DFT results

Task: estimate the DFT-PBEsol result for the (1 1 0) surface of VMn2As in Fm-3m (film 16.0 angstroms in thickness) (remark: doubtful).
Answer: γ_surf 2.22 J m⁻²

Q: What does DFT-HSE06 give for the (110) surface of GdCu2In in Fm-3m (4.6 Å film)?
A: The electron work function is 3.14 eV.

Q: What does DFT-r2SCAN give for a neutral barium antisite on the silicon site in trigonal barium silicide in P-3m1 (cell size N_atoms = 54)?
A: The electronic density of states near the Fermi level (within about 0.4 eV) is 0.325 states/eV per atom.

Q: What does MACE-MPA-0 (machine-learned potential) give for CaIrSn in P-62m?
A: The E_form is -0.55 eV atom⁻¹.

Q: What does DFT-PBEsol give for the (110) surface of BaScAuTe3 in Cmcm (12.5 Å film) (remark: doubtful: the cells may differ in a second way, such as a distortion that only some of them made, so their differences needn't come from the stated change)?
A: The ionization potential (IP) is 4.81 eV.

Q: What does r2SCAN+rVV10 give for the (110) surface of Mn2As2O7 in C2/m (15.7 Å film) (remark: not the ground state; doubtful: the result may have an error that comes from the set-up or the analysis)?
A: The maximum local spin moment is 4.409 μ_B.

Task: estimate the DFT-r2SCAN result for lanthanum at the barium position (site 2 of 2) in Ba3NbFe2O9 in P-3m1 (11.1% La doping).
Answer: electronic density of states near the Fermi level (within about 0.4 eV) 0.138 states/eV per atom, spin polarisation near the Fermi level 56.97 %, net spin magnetic moment per cell 28 μ_B and maximum local spin moment 3.887 μ_B

Q: What does DFT-PBEsol give for a (110) film of RuCuZn2 (about 8 Å thick, with Pd for the outermost Cu)?
A: The mean distance to the closest neighbouring atom is 2.530 Å, the thickness excluding van der Waals radii is 6.653 Å and the nearest-neighbour distance from a substitution site to the rest of the slab is 2.595 Å.

Task: estimate the DFT-r2SCAN result for the (001) surface of VAu8 in I4/mmm (4.0 Å film) (remark: not the ground state; doubtful).
Answer: electronic density of states near the Fermi level (within about 0.2 eV) 0.292 states/eV per atom and spin polarisation near the Fermi level -24.88 %

Q: What does TASK give for the (11-20) surface of TaCo2NiSi5 in P3m1 (film 7.6 angstroms in thickness)?
A: The electronic density of states near the Fermi level (within about 0.2 eV) is 0.409 states/eV per atom.

Task: estimate the DFT-r2SCAN result for a neutral vacant antimony site (site 6 of 7) in InAl6Sb7 in R3m (cell size N_atoms = 42).
Answer: mean outward NN displacement Δr around the defect -0.276 Å and maximum atomic displacement in the host lattice 0.765 Å

Task: estimate the r2SCAN+rVV10 result for antimony at the tellurium position (site 4 of 4) in TaV3Te8 in P-6m2 (1 of 24 replaced).
Answer: electronic density of states near the Fermi level (within about 0.4 eV) 0.448 states/eV per atom, spin polarisation near the Fermi level 34.60 % and maximum local spin moment 1.425 μ_B

Q: What does DFT-PBEsol give for ZrWCoSi2 in I-4m2?
A: The volume per atom is 14.9 Å³ per atom.

Task: estimate the rVV10 result for a neutral vacant hafnium site (site 2 of 4) in Hf4SSe3Te4 in Pm (cell size N_atoms = 24) (remark: doubtful: the cell, or its vacuum, may be too small for this result).
Answer: mean outward NN displacement Δr around the defect 0.048 Å and maximum atomic displacement in the host lattice 0.631 Å

Q: What does HISS give for Ge15C in P1?
A: The electronic density of states near the Fermi level (within about 0.4 eV) is 0.023 states/eV per atom.

Q: What does LAK give for sulfur at the bromine position (site 1 of 2) in Ag2SnGeBr6 in R3 (1 of 18 replaced) (remark: doubtful: it includes the strain energy of another functional's geometry)?
A: The substitution energy E_sub is 1.61 eV.

Task: estimate the DFT-PBEsol result for the (10-11) surface of Cu3Si2 in R-3m (9.3 Å film).
Answer: electronic density of states near the Fermi level (within about 0.2 eV) 0.327 states/eV per atom

Task: estimate the DFT-HSE06 result for a neutral phosphorus antisite on the indium site in InGa2AlP4 in Pmm2 (32 atoms per supercell, pure elements as reference) (remark: doubtful: it includes the strain energy of another functional's geometry).
Answer: energy of formation 2.74 eV

In experiments on HfTiO4 (orthorhombic, Pbcn), the optical gap is 3.42 eV (film, annealed, indirect allowed transition, XPS Hf:Ti 0.38:0.62, optical absorption).
Task: estimate the DFT-HSE06 result for a neutral vacant titanium site in hafnium titanate (HfTiO4) in Pnc2 (cell size N_atoms = 24).
Answer: calculated largest eigenvalue gap in the neighborhood of the Fermi level 1.918 eV, calculated HOMO-LUMO energy gap ΔE_HL 1.918 eV, net spin magnetic moment per cell 4 μ_B and maximum local spin moment 0.803 μ_B

Q: What does r2SCAN+rVV10 give for the (11-20) surface of Ni3Si4 in R-3m (film 9.0 angstroms in thickness)?
A: The electronic density of states near the Fermi level (within about 0.2 eV) is 0.335 states/eV per atom.

Q: What does DFT-r2SCAN give for a two-dimensional crystal of GeSSe (remark: doubtful)?
A: The ionization potential (IP) is 4.80 eV.

Q: What does DFT-PBEsol give for zirconium at the titanium position in MoSi2-type Ti2Pd (1 of 18 replaced)?
A: The substitution energy E_sub is 0.20 eV.

Task: estimate the rev-vdW-DF2 result for V2W in Fd-3m.
Answer: electronic density of states near the Fermi level (within about 0.4 eV) 0.694 states/eV per atom

Task: estimate the DFT-PBEsol result for Sc8C2N3 in C2/m (remark: without LO-TO splitting).
Answer: top zone-centre optical mode 588 cm-1

Task: estimate the HSE06+D3 result for a two-dimensional crystal of InSbSeTe2 in R-3m (1-layer).
Answer: cleavage energy E_cl 0.23 J m⁻²

Q: What does DFT-HSE06 give for NaGaSe2 in I-42d?
A: The orientationally averaged effective hole mass (harmonic average) is 0.531 mₑ.

Q: What does DFT-r2SCAN give for iridium at the rhodium position (next to 1 Au and 6 La) in La6Rh2CoAu in R3 (1 of 8 replaced)?
A: The unit cell dimension a is 7.182 Å, the length of lattice vector c is 19.96 Å, the ⟨d⟩ from the doped site to its 7 NNs is 2.945 Å and the ΔV/V (per-atom volumes) is 0.262 %.

Task: estimate the DFT-r2SCAN result for the (10-10) surface of KFeMo2O8 in P-3m1 (film 9.8 angstroms in thickness).
Answer: electron affinity 4.69 eV

Q: What does rVV10 give for gallium at the platinum position in platinum ditelluride (PtTe2) in C2/m (1 of 12 replaced)?
A: The electronic density of states near the Fermi level (within about 0.4 eV) is 0.342 states/eV per atom.

Task: estimate the r2SCAN+D3(BJ)-ATM result for a neutral Y vacancy (6-fold site) in YO in R-3m (28-atom cell, Y-rich).
Answer: energy of formation 5.88 eV

Q: What does DFT-PBEsol give for BaLa2Zn3 in P4/mmm?
A: The volume per atom is 27.1 Å³ per atom.

Task: estimate the SG4 result for Mn substituting for V in V2PdAuS4 in P-3m1 (1 in 8).
Answer: electronic density of states near the Fermi level (within about 0.4 eV) 0.405 states/eV per atom